First-principles data

An In atom (neighbours O at 2.10, 2.11, 2.13 and 2.14 Å; nearest metal In at 3.12 Å; 2.18 Å from the defect) with the most spin in its sphere at an O vacancy (charge +1; the missing O was bonded to 2 In, 1 Ga and 1 Zn; nearest metals Ga at 1.9 Å, Zn at 2.0 Å, In at 2.2 Å, In at 2.3 Å and In at 3.7 Å) in amorphous InGaZnO4 generated with a cooling rate of 270 K/ps was studied in DFT-r2SCAN (remark: not checked against measurements; a learned potential made the glass; it may ionize in a larger cell; this method's Ga and In couplings were 30 to 70% too small in two measured radicals; the isotropic part lacks core polarization; this form is never the stable one in HSE06), where its isotropic ¹¹⁵In hyperfine coupling equals 1480 MHz, its principal ¹¹⁵In hyperfine value (smallest in size) equals 1455 MHz, its principal ¹¹⁵In hyperfine value (middle in size) equals 1457 MHz and its principal ¹¹⁵In hyperfine value (largest in size) equals 1528 MHz.